Q: What does hybrid DFT (HSE06) give for As2SeSiY4 in I-4m2?
A: The density of states within about 0.2 eV of the Fermi energy is 0.101 states/eV per atom.